DFT results

With r²SCAN, we obtain for Ca3Cu4Sn4 [C2/m] a colour CIELAB (L*) of 76, a colour CIELAB (a*) of 0.00, a colour CIELAB (b*) of 10 and a colour CIELAB (C*) of 10.